Computed values

compound, space group, functional, remark, calculated E_gap [eV]
PtNi3O6, "R3, no. 146", PBEsol+SOC, not the ground state, 0.00